First-principles data

Compound & Symmetry & Method & Result \\
\hline
Cs2W3O8F4 & C2 & HSE06 & calculated band gap 4.21 eV \\
Bi4CuMg2NiY2 & R3m, rhombohedral & HSE06+D3 & enthalpy of formation -0.61 eV/atom \\